Li–Cu pair (neutral atoms, isolated), lowest-energy electronic solution found, vs. two non-interacting atoms by scalar-relativistic PBE0 (remark: not checked against measurements) → interatomic potential energy U(r) at r = 1.3 Å 3.264 eV, interatomic potential energy U(r) at r = 1.4 Å 1.756 eV, interatomic potential energy U(r) at r = 1.5 Å 0.675 eV, interatomic potential energy U(r) at r = 1.6 Å -0.110 eV, interatomic potential energy U(r) at r = 1.8 Å -1.084 eV
Ti–Ge pair (neutral atoms, isolated), lowest-energy electronic solution found, vs. two non-interacting atoms by scalar-relativistic MP2 (remark: not checked against measurements) → interatomic potential energy U(r) at r = 1.2 Å 41.77 eV, interatomic potential energy U(r) at r = 1.5 Å 10.69 eV, interatomic potential energy U(r) at r = 1.6 Å 6.330 eV, interatomic potential energy U(r) at r = 1.8 Å 1.865 eV, interatomic potential energy U(r) at r = 2 Å -1.863 eV, interatomic potential energy U(r) at r = 2.2 Å -1.176 eV